- HCOOH* → COOH* + H* step on the (0001) facet of Ru precovered with 0.6 p-cymene per nm², 1.59 nm² cell, cymene: p-cymene: rev-vdW-DF2 (remark: this method missed its lab check on clean surfaces' barriers; the clean surface's cell may differ in width) transition-state destabilization relative to the clean surface, both energies referenced to the gas (positive = less stable) 0.09 eV
- *Co(CO)4 → *Co(CO)3 + *CO on CoSi(100) (Co/Si-terminated, Si precoverage 13.7 nm⁻²), slab area 1.17 × 10⁻¹⁴ cm² per cell: r2SCAN+rVV10//rev-vdW-DF2 (remark: the same calculation in rev-vdW-DF2 missed its lab check on clean surfaces' barriers; the saddle has no imaginary mode on a rigid slab; the surface itself rearranges; the slab's lower magnetic state isn't used; the clean surface's value is doubtful) transition-state destabilization relative to the clean surface, both energies referenced to the gas (positive = less stable) 0.91 eV
- the reaction Rh(cod)(Cp)* + O* → Rh(cyclo[CCH2CH2CHCHCH2CH2CH])(Cp)* + OH* on Rh(211) precovered with 7.9 O per nm², 1.78 nm² cell, cod: 1,5-cyclooctadiene: optB88-vdW//rev-vdW-DF2 (remark: the same calculation in rev-vdW-DF2 missed its lab check on clean surfaces' barriers; the barrier may be too high, as the path starts above the reactants' lowest state; the surface itself rearranges; the layer rearranges into a higher form than its reference, and a lower one may exist; the clean surface's cell may differ in width) transition-state destabilization relative to the clean surface, both energies referenced to the gas (positive = less stable) 3.31 eV
- formation of SiH3* and H* from SiH4* on the Ni/Si-terminated NiSi(111) slab with Cl preadsorbed at an areal density of 6.9 nm⁻², slab area 1.16 × 10⁻¹⁴ cm² per cell: rev-vdW-DF2 (remark: this method missed its lab check on clean surfaces' barriers; it binds differently on the clean surface; the clean surface's value is doubtful) transition-state destabilization relative to the clean surface, both energies referenced to the gas (positive = less stable) 0.17 eV
- Mo(N(CH3)2)4* → Mo(CH3NCH2)(N(CH3)2)3* + H* on Mo(321) with 10.8 NH nm⁻² preadsorbed, slab area 1.67 × 10⁻¹⁴ cm² per cell: RPBE//rev-vdW-DF2 (remark: the clean surface was searched harder than the layer; it binds differently on the clean surface) transition-state destabilization relative to the clean surface, both energies referenced to the gas (positive = less stable) 2.17 eV
- the reaction CH3CH2OH* → CH3CHOH* + H* on Ir(111) precovered with 1.9 (MeCp) per nm², 1.61 nm² cell: RPBE//rev-vdW-DF2 (remark: it binds differently on the clean surface; the clean surface's cell may differ in width) transition-state destabilization relative to the clean surface, both energies referenced to the gas (positive = less stable) 0.33 eV
- reaction SiH4* → SiH3* + H* on Si-terminated PtSi(011) (axes b < a < c) precovered with 5.7 F per nm², slab area 1.58 × 10⁻¹⁴ cm² per cell: r2SCAN+rVV10//rev-vdW-DF2 (remark: the same calculation in rev-vdW-DF2 missed its lab check on clean surfaces' barriers; the layer has a lower arrangement that the search missed; the surface itself rearranges; counts from the reactant's rearranged layer; it binds differently on the clean surface) transition-state destabilization relative to the clean surface, both energies referenced to the gas (positive = less stable) 0.15 eV
- MoOBr* → MoBr* + O* on Si-terminated Mo3Si(110) with 17.7 Si/nm² preadsorbed, slab area 1.35 × 10⁻¹⁴ cm² per cell: rev-vdW-DF2 (remark: this method missed its lab check on clean surfaces' barriers; the saddle has no imaginary mode on a rigid slab; the search may have missed a lower arrangement of the layer) transition-state destabilization relative to the clean surface, both energies referenced to the gas (positive = less stable) -0.36 eV